the aqueous cleavage of the Si-Si bond of SiH(OSiH3)(SiH3)-SiH3 (a cluster model of silicon's native oxide) by acid hydrolysis with H3O⁺, 3 further explicit waters, etchant at 1 mol/L, an alternative to the lowest path found, associative path by r2SCAN-D4/SMD//B3LYP-D4 (remark: this method missed its lab check; probably too high, as the hydronium must stay beside the bond) => Gibbs free energy of activation ΔG‡ at 25 °C for the greatest climb from the reactants or any previously reached minimum 171.6 kJ mol⁻¹
aqueous cleavage of the Si-Si bond of SiH(OSiH3)2-SiH3 (a cluster model of silicon's native oxide) by water (helped by NH3), 3 further explicit waters, etchant at 1 mol/L, associative path by PBE0-D3(BJ)/SMD//B3LYP-D4 (remark: this method missed its lab check) => Gibbs free energy of activation ΔG‡ at 25 °C for the greatest climb from the reactants or any previously reached minimum 50.4 kJ mol⁻¹, log10 k (Eyring, per bond, k in s⁻¹, 25 °C, 1 M etchant) 4.0
the aqueous cleavage of the Si-O bond of SiF3-OSO2OH (a cluster model of SiO2 in sulfuric acid) by F⁻, 3 further explicit waters, etchant at 1 mol/L, a second alternative to the lowest path found, associative path by PBE0-D3(BJ)/SMD//B3LYP-D4 (remark: this method missed its lab check) => Gibbs free energy of activation ΔG‡ at 25 °C for the greatest climb from the reactants or any previously reached minimum 27.3 kJ mol⁻¹
oxidation in aqueous solution of the Si-Si bond in SiH(OH)-Si on an edge of a ten-silicon-atom cage capped with H, mimicking a (100) face, by H2O2 together with NH3, 3 further explicit waters, etchant at 1 mol/L, its parts already together, multistep oxidation by r2SCAN-D4/SMD//B3LYP-D4 (remark: this method missed its lab check) => Gibbs free energy of activation ΔG‡ at 25 °C for the greatest climb from the reactants or any previously reached minimum 39.1 kJ mol⁻¹, log₁₀(k_TST/s⁻¹) per bond (25 °C, [preassociated etchant] = 1 M) 5.9
hydrolysis of the Si–N bond in the silicon nitride cluster model Si(OH)3-NHSiH3 by water in aqueous solution, 4 further explicit waters, in pure water, an alternative to the lowest path found, associative path by r2SCAN-D4/SMD//B3LYP-D4 (remark: this method missed its lab check; ωB97M-V's Si-N barriers are far below those from measured etch rates) => Gibbs free energy of activation ΔG‡ at 25 °C for the greatest climb from the reactants or any previously reached minimum 73.5 kJ mol⁻¹
aqueous cleavage of the Si-H bond of Si-H on the dimer of a nine-atom cage cut from Si(100) and capped with H (a cluster model of silicon) by OH⁻ with N(CH3)4⁺, 3 further explicit waters, etchant at 1 mol/L, its parts already together, an alternative to the lowest path found, associative path by ωB97M-V/SMD//B3LYP-D4 (remark: this method missed its lab check) => Gibbs free energy of activation ΔG‡ at 25 °C for the greatest climb from the reactants or any previously reached minimum 67.4 kJ mol⁻¹
aqueous-phase Ti–O bond scission by HF + H3O⁺ in the TiO2 model cluster Ti(OH)3-OTi(OH)3, 3 further explicit waters, etchant at 1 mol/L, its parts already together, an alternative to the lowest path found, a path on which the metal first binds the new group by ωB97M-V/SMD//B3LYP-D4 (remark: this method missed its lab check; the metal has fewer neighbors than in many solids, so may react far more easily than its film; the metal may hold too few waters; ωB97M-V's barriers on metals are below measured ones; forms with a further bridge, which can be much lower, were left out) => Gibbs free energy of activation ΔG‡ at 25 °C for the greatest climb from the reactants or any previously reached minimum 57.3 kJ mol⁻¹
the aqueous cleavage of the Al-P bond of Al(OH)2(H2O)-PH2 (a cluster model of AlP) by HF, 3 further explicit waters, etchant at 1 mol/L, a path on which the metal first binds the new group by LC-ωPBE-D3(BJ)/SMD//B3LYP-D4 (remark: this method missed its lab check; the metal has fewer neighbors than in many solids, so may react far more easily than its film; the metal may hold too few waters; ωB97M-V's barriers on metals are below measured ones) => Gibbs free energy of activation ΔG‡ at 25 °C for the greatest climb from the reactants or any previously reached minimum 36.9 kJ mol⁻¹, log10 k (Eyring, per bond, k in s⁻¹, 25 °C, 1 M etchant) 6.3
H3PO4-promoted hydrolysis of the Si-O linkage of SiH3-OH in water, 3 further explicit waters, etchant at 1 mol/L, associative path by PBE0-D3(BJ)/SMD//B3LYP-D4 (remark: this method missed its lab check) => Gibbs free energy of activation ΔG‡ at 25 °C for the greatest climb from the reactants or any previously reached minimum 53.5 kJ mol⁻¹, log10 k (Eyring, per bond, k in s⁻¹, 25 °C, 1 M etchant) 3.4
acetic acid-aided breaking of the Si-N bond in Si(NHSiH3)2F-NHSiH3, a cluster representing silicon nitride, by water in aqueous solution, 3 further explicit waters, etchant at 1 mol/L, associative path by ωB97M-V/SMD//B3LYP-D4 (remark: this method missed its lab check; ωB97M-V's Si-N barriers are far below those from measured etch rates) => Gibbs free energy of activation ΔG‡ at 25 °C for the greatest climb from the reactants or any previously reached minimum 40.9 kJ mol⁻¹, log10 k (Eyring, per bond, k in s⁻¹, 25 °C, 1 M etchant) 5.6, log10 of the dilute-limit bimolecular TST rate constant per bond in M⁻¹ s⁻¹ at 25 °C 5.6
Si–O bond-breaking reaction of the SiO2 model cluster Si(OSiH3)(OH)2-OH with HF and HCl in water, 3 further explicit waters, etchant at 1 mol/L, its parts already together, a second alternative to the lowest path found, associative path by DLPNO-CCSD(T)/CBS//B3LYP-D4 plus ωB97M-V/SMD solvation (remark: this method missed its lab check) => Gibbs free energy of activation ΔG‡ at 25 °C for the greatest climb from the reactants or any previously reached minimum 62.8 kJ mol⁻¹
Si–C bond cleavage by aqueous OH⁻ in the low-k organosilicate cluster model Si(CH3)(OH)2-CH3, 3 further explicit waters, etchant at 1 mol/L, associative path by r2SCAN-D4/SMD//B3LYP-D4 (remark: this method missed its lab check; B3LYP-D4 and ωB97M-V disagree, so the saddle may be misplaced) => Gibbs free energy of activation ΔG‡ at 25 °C for the greatest climb from the reactants or any previously reached minimum 136.9 kJ mol⁻¹, log10 k (Eyring, per bond, k in s⁻¹, 25 °C, 1 M etchant) -11.2
the aqueous cleavage of the Ge-O bond of Ge(OH)3-OGe(OH)3 (a cluster model of GeO2) by oxalic acid, 3 further explicit waters, etchant at 1 mol/L, an alternative to the lowest path found, associative path by LC-ωPBE-D3(BJ)/SMD//B3LYP-D4 (remark: this method missed its lab check) => Gibbs free energy of activation ΔG‡ at 25 °C for the greatest climb from the reactants or any previously reached minimum 59.7 kJ mol⁻¹
the aqueous cleavage of the Si-N bond of Si(NH2)3-NH2 (a cluster model of silicon nitride) by F⁻, 4 further explicit waters, etchant at 1 mol/L, associative path by r2SCAN-D4/SMD//B3LYP-D4 (remark: this method missed its lab check; ωB97M-V's Si-N barriers are far below those from measured etch rates) => Gibbs free energy of activation ΔG‡ at 25 °C for the greatest climb from the reactants or any previously reached minimum 47.1 kJ mol⁻¹, log10 k (Eyring, per bond, k in s⁻¹, 25 °C, 1 M etchant) 4.5
aqueous cleavage of the Si-N bond of Si(SiH3)2(NH2)-NHSiH3 (a cluster model of silicon-rich nitride) by HF with H3O⁺, 3 further explicit waters, etchant at 1 mol/L, its parts already together, associative path by ωB97M-V/SMD//B3LYP-D4 (remark: this method missed its lab check; probably overstates the barrier, as another protonated group would leave first; rough, as its top isn't a saddle; ωB97M-V's Si-N barriers are far below those from measured etch rates) => Gibbs free energy of activation ΔG‡ at 25 °C for the greatest climb from the reactants or any previously reached minimum 21.2 kJ mol⁻¹, log₁₀(k_TST/s⁻¹) per bond (25 °C, [preassociated etchant] = 1 M) 9.1
Sn-O bond-breaking step in wet etching of a tin-oxo resist by aqueous H3PO4 (cluster model Sn(OH)3-OSn(OH)2CH3), 3 further explicit waters, etchant at 1 mol/L, a path on which the metal first binds the new group by PBE0-D3(BJ)/SMD//B3LYP-D4 (remark: this method missed its lab check; rough, as its top isn't a saddle; the metal has fewer neighbors than in many solids, so may react far more easily than its film; the metal may hold too few waters; ωB97M-V's barriers on metals are below measured ones; forms with a further bridge, which can be much lower, were left out) => Gibbs free energy of activation ΔG‡ at 25 °C for the greatest climb from the reactants or any previously reached minimum 36.9 kJ mol⁻¹, log10 k (Eyring, per bond, k in s⁻¹, 25 °C, 1 M etchant) 6.3
aqueous oxidation of the Si-Si bond of SiH-Si at a corner of a ten-atom cage cut from silicon and capped with H, as on a (111) face (a cluster model of silicon) by peracetic acid with HF, 3 further explicit waters, etchant at 1 mol/L, its parts already together, multistep oxidation by ωB97M-V/C-PCM//B3LYP-D4 (remark: this method missed its lab check) => Gibbs free energy of activation ΔG‡ at 25 °C for the greatest climb from the reactants or any previously reached minimum 134.5 kJ mol⁻¹, log₁₀(k_TST/s⁻¹) per bond (25 °C, [preassociated etchant] = 1 M) -10.8
aqueous cleavage of the Si-C bond of Si(OH)2-CH2 in the ring Si(OH)2CH2(SiH2CH2) (a cluster model of SiC or SiCO) by acid hydrolysis with H3O⁺, 3 further explicit waters, etchant at 1 mol/L, an alternative to the lowest path found, dissociative path by PBE0-D3(BJ)/SMD//B3LYP-D4 (remark: this method missed its lab check; rough, as a constrained structure stands in for a saddle; probably too high, as the hydronium must stay beside the bond) => Gibbs free energy of activation ΔG‡ at 25 °C for the greatest climb from the reactants or any previously reached minimum 106.3 kJ mol⁻¹
acidic Y–O hydrolysis (cluster: Y(OH)F(H2O)-OY(OH)2(H2O), model for: Y2O3, etchant: aq. H3O⁺), 3 further explicit waters, etchant at 1 mol/L, hydrolysis by r2SCAN-D4/SMD//B3LYP-D4 (remark: this method missed its lab check; the metal has fewer neighbors than in many solids, so may react far more easily than its film; the metal may hold too few waters; ωB97M-V's barriers on metals are below measured ones; forms with a further bridge, which can be much lower, were left out) => Gibbs free energy of activation ΔG‡ at 25 °C for the greatest climb from the reactants or any previously reached minimum 42.9 kJ mol⁻¹, log10 k (Eyring, per bond, k in s⁻¹, 25 °C, 1 M etchant) 5.3
the aqueous cleavage of the Ge-Ge bond of GeH(GeH3)2-GeH3 (a cluster model of germanium) by OH⁻ with N(CH3)4⁺, 3 further explicit waters, etchant at 1 mol/L, its parts already together, direct path with no adduct by PBE0-D3(BJ)/SMD//B3LYP-D4 (remark: this method missed its lab check; ωB97M-V's barriers for Ge and SiGe are far above those from measured etch rates) => Gibbs free energy of activation ΔG‡ at 25 °C for the greatest climb from the reactants or any previously reached minimum 100.9 kJ mol⁻¹, log₁₀(k_TST/s⁻¹) per bond (25 °C, [preassociated etchant] = 1 M) -4.9
hydrolysis of the Si–O bond in the SiO2 cluster model Si(OSiH3)(OH)2-OSiH3 by H2O in aqueous solution, 6 further explicit waters, in pure water, associative path by PBE0-D3(BJ)/SMD//B3LYP-D4 (remark: this method missed its lab check) => Gibbs free energy of activation ΔG‡ at 25 °C for the greatest climb from the reactants or any previously reached minimum 73.4 kJ mol⁻¹, log10 of the reaction rate per bond in 1/s from the Eyring equation for pure water at 25 °C -0.1
hydrolysis of the Cd–S bond in the CdS cluster model Cd(OH)(H2O)2-SH by H2O in aqueous solution, 3 further explicit waters, in pure water, hydrolysis by LC-ωPBE-D3(BJ)/SMD//B3LYP-D4 (remark: this method missed its lab check; the metal has fewer neighbors than in many solids, so may react far more easily than its film; the metal may hold too few waters; ωB97M-V's barriers on metals are below measured ones) => Gibbs free energy of activation ΔG‡ at 25 °C for the greatest climb from the reactants or any previously reached minimum 62.8 kJ mol⁻¹, log10 of the reaction rate per bond in 1/s from the Eyring equation for pure water at 25 °C 1.8
wet-etch step in which aqueous NH2OH, reacting through its O, breaks the Mo-O bond of MoO2(OH)-OMoO2OH (cluster model for MoO3), 3 further explicit waters, etchant at 1 mol/L, an alternative to the lowest path found, a path on which the metal first binds the new group by PBE0-D3(BJ)/SMD//B3LYP-D4 (remark: this method missed its lab check; the metal has fewer neighbors than in many solids, so may react far more easily than its film; the metal may hold too few waters; ωB97M-V's barriers on metals are below measured ones; forms with a further bridge, which can be much lower, were left out) => Gibbs free energy of activation ΔG‡ at 25 °C for the greatest climb from the reactants or any previously reached minimum 43.0 kJ mol⁻¹
aqueous cleavage of the Zn-O bond of Zn(OH)(H2O)2-OZn(OH)(H2O)2 (a cluster model of an oxide of In, Ga, Zn or Sn, such as IGZO or ITO) by acid hydrolysis with H3O⁺, 3 further explicit waters, etchant at 1 mol/L, hydrolysis by PBE0-D3(BJ)/SMD//B3LYP-D4 (remark: this method missed its lab check; the metal has fewer neighbors than in many solids, so may react far more easily than its film; the metal may hold too few waters; ωB97M-V's barriers on metals are below measured ones; forms with a further bridge, which can be much lower, were left out) => Gibbs free energy of activation ΔG‡ at 25 °C for the greatest climb from the reactants or any previously reached minimum 36.3 kJ mol⁻¹, log10 k (Eyring, per bond, k in s⁻¹, 25 °C, 1 M etchant) 6.4